tetragonal Ba<sub>2</sub>SrPbO<sub>5</sub> (space group P-42m) by WC (remark: doubtful: it includes the strain energy of another functional's geometry) => mixing enthalpy with respect to P-43m Ba<sub>3</sub>PbO<sub>5</sub> and P-43m Sr<sub>3</sub>PbO<sub>5</sub> 0.850 meV/atom